pristine Ru(0001), Cl atom (bonded to Ta, and to 2 Ru of the surface; one of 2 alike) of intact adsorbed TaCl5, adsorption density 0.99 nm⁻² by PBEsol ΔSCF on r²SCAN+rVV10 geometries (remark: its lab check passed, but had no case like this) -> core-level Cl 2p3/2 binding energy (from the Fermi level, calibrated to one measured line) 199.04 eV
TiSi2(001) (Strukturbericht C54, clean surface), Cl atom (bonded to Ta, and to Ti of the surface; one of 4 alike) of intact adsorbed TaCl5, adsorption density 0.64 nm⁻² by RPBE ΔSCF on r²SCAN+rVV10 geometries (remark: its lab check passed, but had no case like this; the thin slab distorts; the surface is metastable, as it has a lower form; at best metastable, as a reacted form is lower) -> core-level Cl 2p3/2 binding energy (from the Fermi level, calibrated to one measured line) 198.63 eV
clean Si(100)-p(2×2) surface with asymmetric dimers, Cl atom (bonded to Si of the surface; one of 2 alike) of reacted WOCl4 (split into Cl2OW (on Si) and 2 × Cl (on Si)), adsorption density 0.85 nm⁻² by r²SCAN ΔSCF on r²SCAN+rVV10 geometries (remark: its lab check passed, but had no case like this; other products may be lower) -> core-level Cl 2p3/2 binding energy (from the vacuum level of the adsorbate-free surface, calibrated to one measured line) 204.04 eV
(010) β-Ga2O3 hydroxylated to 5.8 bridging and 5.8 terminal OH/nm², Cl atom (in Cl3Hf; bonded to Hf; accepting an H bond from O) of the adsorbed product of the step O-H* + HfCl4 → O-HfCl3* + HCl, adsorption density 0.73 nm⁻² by r²SCAN ΔSCF on r²SCAN+rVV10 geometries (remark: its lab check passed, but had no case like this; the product may have lower forms) -> core-level Cl 2p3/2 binding energy (from the vacuum level of the adsorbate-free surface, calibrated to one measured line) 204.19 eV
gaseous chlorine (Cl2), Cl atom (bonded to Cl; one of 2 alike), isolated molecule by r²SCAN ΔSCF on r²SCAN+rVV10 geometries -> core-level Cl 2p3/2 binding energy (from the vacuum level, calibrated to one measured line) 207.92 eV, core-level Cl 2p3/2 binding-energy shift (relative to Cl bonded to H in gaseous HCl) 0.53 eV, initial-state part of the Cl 2p3/2 shift (relative to Cl bonded to H in gaseous HCl) 1.19 eV, final-state (screening) part of the Cl 2p3/2 shift (relative to Cl bonded to H in gaseous HCl) -0.66 eV
α-cristobalite SiO2(101) with 4.9 single silanols per nm², Cl atom (in C3H7Cl2HfO; bonded to Hf; accepting an H bond from O; one of 2 alike) of the adsorbed product of the step O-HfCl3* + iPrOH → O-HfCl2(OiPr)* + HCl (earlier: HfCl4 binds at O-H and loses Cl as HCl), coverage 0.61 per nm² by PBEsol ΔSCF on r²SCAN+rVV10 geometries (remark: its lab check passed, but had no case like this; the product may have lower forms) -> core-level Cl 2p3/2 binding energy (from the vacuum level of the adsorbate-free surface, calibrated to one measured line) 204.77 eV
0.25 ML O(fcc)/Ir(111)-(2×2), Cl atom (bonded to Ti; one of 2 alike) of intact adsorbed TiCl4, adsorption density 0.98 nm⁻² by r²SCAN ΔSCF on r²SCAN+rVV10 geometries (remark: its lab check passed, but had no case like this) -> core-level Cl 2p3/2 binding energy (from the Fermi level, calibrated to one measured line) 197.58 eV
a-Al2O3 with OH coverage of 7.2 nm⁻², Cl atom (bonded to Ge; Cl-Ge 2.23 Å) of intact adsorbed GeCl4, adsorption density 0.90 nm⁻² by PBEsol ΔSCF on r²SCAN+rVV10 geometries (remark: its lab check passed, but had no case like this; one small patch, and a learned potential made the glass; the surface is metastable, as it has a lower form; a bond of the surface opens) -> core-level Cl 2p3/2 binding energy (from the vacuum level of the adsorbate-free surface, calibrated to one measured line) 203.73 eV
pristine Co(0001), Cl atom (bonded to 3 Co of the surface; one of 2 alike) of reacted SiCl4 (split into Cl2Si (on Co) and 2 × Cl (on Co)), adsorption density 1.19 nm⁻² by RPBE ΔSCF on r²SCAN+rVV10 geometries (remark: its lab check passed, but had no case like this; other products may be lower) -> core-level Cl 2p3/2 binding energy (from the Fermi level, calibrated to one measured line) 198.67 eV
(10-10)-oriented AlN whose outermost Al atoms each carry one OH and whose outermost N atoms each carry one H, Cl atom (no bond to the surface; accepting an H bond from N, accepting 2 H bonds from O) of reacted SiCl4 (split into Cl3Si (on O) and Cl (with no bond to the surface)), adsorption density 1.08 nm⁻² by HSE06 ΔSCF on r²SCAN+rVV10 geometries (remark: its lab check passed, but had no case like this; the surface is metastable, as it has a lower form; other products may be lower) -> core-level Cl 2p3/2 binding energy (from the vacuum level of the adsorbate-free surface, calibrated to one measured line) 202.21 eV
clean NiSi(010) (Pnma setting, b the shortest axis), Cl atom (in BCl2; bonded to B, and to Ni of the surface) of reacted BCl3 (split into BCl2 (on Ni and Si) and Cl (on Si)), adsorption density 0.89 nm⁻² by PBEsol ΔSCF on r²SCAN+rVV10 geometries (remark: its lab check passed, but had no case like this; the thin slab distorts; the surface is metastable, as it has a lower form; other products may be lower) -> core-level Cl 2p3/2 binding energy (from the Fermi level, calibrated to one measured line) 198.72 eV
bare NiAl(110) surface, Cl atom (bonded to Al of the surface; one of 2 alike) of reacted SnCl4 (split into Cl3Sn (on Al and Ni) and Cl (on Al and Ni)), adsorption density 1.08 nm⁻² by RPBE ΔSCF on r²SCAN+rVV10 geometries (remark: its lab check passed, but had no case like this; other products may be lower) -> core-level Cl 2p3/2 binding energy (from the Fermi level, calibrated to one measured line) 198.16 eV
gaseous dichloro(methyl)aluminium (AlMeCl2), Cl atom (bonded to Al; one of 2 alike), molecule in isolation by HSE06 ΔSCF on r²SCAN+rVV10 geometries (remark: its lab check passed, but lacked some of these elements) -> core-level Cl 2p3/2 binding energy (from the vacuum level, calibrated to one measured line) 205.88 eV, core-level Cl 2p3/2 binding-energy shift (relative to Cl bonded to H in gaseous HCl) -1.51 eV
clean CoSi2(111) with the surface stacking sequence Si/Co/Si, Cl atom (bonded to Si and Co of the surface) of reacted SiH3Cl (split into SiH3 (on Co and Si) and Cl (on Co and Si)), adsorption density 0.91 nm⁻² by RPBE ΔSCF on r²SCAN+rVV10 geometries (remark: its lab check passed, but had no case like this; other products may be lower) -> core-level Cl 2p3/2 binding energy (from the Fermi level, calibrated to one measured line) 198.83 eV
monoclinic ZrO2(-111) hydroxylated to 4.5 bridged OH groups/nm², Cl atom (bonded to Si, and to Zr of the surface) of intact adsorbed SiMe3Cl, adsorption density 0.75 nm⁻² by HSE06 ΔSCF on r²SCAN+rVV10 geometries (remark: its lab check passed, but had no case like this; at best metastable, as a reacted form is lower) -> core-level Cl 2p3/2 binding energy (from the vacuum level of the adsorbate-free surface, calibrated to one measured line) 204.78 eV
gaseous aluminium trichloride (AlCl3), Cl atom (bonded to Al; one of 3 alike), molecule in isolation by r²SCAN ΔSCF on r²SCAN+rVV10 geometries (remark: its lab check passed, but lacked some of these elements) -> core-level Cl 2p3/2 binding energy (from the vacuum level, calibrated to one measured line) 206.43 eV, core-level Cl 2p3/2 binding-energy shift (relative to Cl bonded to H in gaseous HCl) -0.96 eV, initial-state part of the Cl 2p3/2 shift (relative to Cl bonded to H in gaseous HCl) 0.00 eV, final-state (screening) part of the Cl 2p3/2 shift (relative to Cl bonded to H in gaseous HCl) -0.96 eV